Simulation summary

1. CdHgV2O6 (P1): r2SCAN meta-GGA (remark: doubtful: it includes the strain energy of another functional's geometry) total energy with respect to the P1 configuration with 100% unlike-atom pairs 32.16 meV per atom